Computed values

When wurtzite CdS is calculated with PBE+D3 (remark: the highest of several in any direction), the LO phonon at Γ is 291 cm⁻¹. As measured, CdS (P63mc) has a zone-centre LO phonon of 37.7 meV, or 304 cm⁻¹ (wurtzite, 4 K). We ran PBE0 on WOCl₄ in I4 (remark: the highest of several in any direction) and found that its LO phonon at Γ is 970 cm⁻¹. We ran revPBE on tetragonal BiOBr (remark: it relaxed far from the starting structure; the highest of several in any direction) and found that its LO phonon at Γ is 485 cm⁻¹. When zircon-type LuVO₄ is calculated with HSEsol (remark: the highest of several in any direction), the LO phonon at Γ is 1012 cm⁻¹. We ran r2SCAN0 on RbClO₃ in R3m (remark: the highest of several in any direction) and found that its LO phonon at Γ is 1096 cm⁻¹. We ran DFT (PBEsol) on orthorhombic NdGaO₃ (remark: the highest of several in any direction) and found that its LO phonon at Γ is 628 cm⁻¹. We ran DFT (r2SCAN) on pyrochlore La2Hf2O7 in Fd-3m (remark: the highest of several) and found that its LO phonon at Γ is 763 cm⁻¹. We ran revPBE on β-Bi₂Mo₂O₉ (remark: the highest of several in any direction) and found that its LO phonon at Γ is 916 cm⁻¹. We ran r2SCAN+D3 on spinel ZnCo₂O₄ (remark: the highest of several) and found that its LO phonon at Γ is 707 cm⁻¹. When Ag₂WO₄ in Pnn2 is calculated with PBE+U (remark: the highest of several in any direction), the LO phonon at Γ is 861 cm⁻¹. When YVO₄ in I4₁/amd is calculated with DFT (r2SCAN) (remark: the highest of several in any direction), the LO phonon at Γ is 969 cm⁻¹. When inverse spinel MgFe₂O₄ in Imma is calculated with hybrid DFT (HSE06) (remark: the highest of several in any direction), the LO phonon at Γ is 737 cm⁻¹. We ran DFT (r2SCAN) on monoclinic Ga2S3 in Cc (remark: the highest of several in any direction) and found that its LO phonon at Γ is 432 cm⁻¹. When Ga2S3 (γ, F-43m) is measured, the zone-centre LO phonon is 10.8 THz (298 K, infrared reflectivity). When BiCu3S3 in P212121 is calculated with revPBE (remark: the highest of several in any direction), the LO phonon at Γ is 314 cm⁻¹. When rock-salt EuTe is calculated with DFT-LDA (remark: the same as its TO mode, since it is a metal in this method), the LO phonon at Γ is 131 cm⁻¹. Measurements on EuTe (phase not stated) find a zone-centre LO phonon of 145 cm⁻¹ (1.8 K, resonant Raman scattering). We ran r2SCAN+U on RbFeMo₂O₈ in P3̄m1 (remark: the highest of several in any direction; with HSE06's ε∞) and found that its LO phonon at Γ is 972 cm⁻¹. When α-Mn₃O₄ is calculated with r2SCAN+D3 (remark: D3 may have made this false; the highest of several in any direction; with HSE06's ε∞), the LO phonon at Γ is 712 cm⁻¹. When cubic Ag₂MoO₄ is calculated with PBE+D3 (remark: D3 may have made this false; the highest of several), the LO phonon at Γ is 837 cm⁻¹. We ran RPBE on gurimite (Ba₃V₂O₈) (remark: the highest of several in any direction) and found that its LO phonon at Γ is 888 cm⁻¹. We ran DFT (r2SCAN) on chalcopyrite AgGaS₂ (remark: the highest of several in any direction) and found that its LO phonon at Γ is 390 cm⁻¹. We ran B3LYP on wurtzite GaN in P63mc (remark: the highest of several in any direction) and found that its LO phonon at Γ is 734 cm⁻¹. Experimentally, it has a zone-centre LO phonon of 745 cm⁻¹ (wurtzite, E1, extrapolated to 0 K, Raman). We ran HSEsol on KLuW₂O₈ in C2/c (remark: the highest of several in any direction) and found that its LO phonon at Γ is 978 cm⁻¹. We ran DFT (r2SCAN) on normal spinel MgAl₂O₄ (remark: the highest of several) and found that its LO phonon at Γ is 855 cm⁻¹. We ran HSEsol on scheelite-type BaMoO4 in I41/a (remark: the highest of several in any direction) and found that its LO phonon at Γ is 949 cm⁻¹.